Within r2SCAN meta-GGA, BaPd₂GaSb (P4/nmm, #129) is found to have a quadrupole coupling size (Ga) of 31.2 MHz, a highest NQR line (Ga) of 15.6 MHz, a field gradient Vzz (Sb) of 9.42 ×10²¹ V/m², a field gradient's asymmetry (Sb) of 0.00, a quadrupole coupling size (Sb) of 124 MHz and a highest NQR line (Sb) of 37.1 MHz.

Ca5Sn (Cmmm) was studied in r2SCAN meta-GGA, where its mean Bader basin volume (Ca) equals 28.4 Å³ and its mean Bader basin volume (Sn) equals 64.5 Å³.

Mg₂PdAu₈ (C2/m, #12) was studied in r2SCAN meta-GGA, where its reflectance (450 nm) equals 48 %, its reflectance (550 nm) equals 64 %, its reflectance (633 nm) equals 74 % and its reflectance (650 nm) equals 76 %.

Within r2SCAN meta-GGA, ZrTi2Pd4Sb4 (Pm) is found to have a volume of 20.0 Å³ per atom.

Within r2SCAN meta-GGA, Y₆MnSn₂S₁₄ (P3, #143) is found to have a mean Bader charge (Y) of 2.06 e, a mean Bader charge (Mn) of 1.22 e, a mean Bader charge (Sn) of 1.62 e and a mean Bader charge (S) of -1.20 e.

Within r2SCAN meta-GGA, MgNbTeO₆ (P3̄1c, #163) is found to have a mean spins with what they induce (Nb) of 0.34 μB and a mean spins with what they induce (Te) of 0.62 μB.

La2Y6Mg (Pnnm) was studied in r2SCAN meta-GGA, where its states at the Fermi level equals 1.03 per eV per atom.

V₃Cr₇ (C2/m, #12) was studied in r2SCAN meta-GGA, where its volume equals 12.8 Å³ per atom.

La₂Ta₃O₈S₂ (Pnnm, #58) was studied in r2SCAN meta-GGA, where its cohesive energy with spin-orbit coupling equals 7.02 eV/atom.

Within HSE06 hybrid DFT, BiMgPuO₆ (P3̄1c, #163) is found to have a computed least direct gap of 2.15 eV.

Within HSE06 hybrid DFT, Mn₆O₁₁F (Amm2, #38) is found to have a sizes of the largest moments within atomic spheres (Mn) of 3.15 μB and a sizes of the largest moments within atomic spheres (O) of 0.10 μB.

Li₆CuB₄O₁₀ (P1̄, #2) was studied in r²SCAN+U, where its magnetisation equals 0.059 T.

Within r2SCAN meta-GGA, MgScCrS₄ (Imma, #74) is found to have an electron density of states mass of 1.6 m_e, an effective density of conduction states at 300 K of 4.8e+19 per cm³, a distance to the next conduction band of its spin of 0.00 eV, a hole mass of 1.4 m_e, a hole density of states mass of 2.1 m_e and an effective density of valence states at 300 K of 7.5e+19 per cm³.

Within r²SCAN+rVV10, KPSeS₂ (Immm, #71) is found to have a nearest neighbours (P–S) of 1.98 Å, a nearest neighbours (P–Se) of 2.30 Å and a nearest neighbours (K–S) of 3.40 Å.

AlAsTe (P2₁3, #198) was studied in r2SCAN meta-GGA, where its bulk over shear modulus equals 1.60, its longitudinal sound speed equals 4.74 km/s, its transverse sound speed equals 2.77 km/s, its mean sound speed equals 3.07 km/s, its Debye temperature equals 321 K and its minimum lattice thermal conductivity equals 0.71 W/(m K).

UScTc₂ (P4/mmm, #123) was studied in r2SCAN meta-GGA, where its mean Bader basin volume (U) equals 18.4 Å³, its mean Bader basin volume (Sc) equals 11.2 Å³ and its mean Bader basin volume (Tc) equals 21.2 Å³.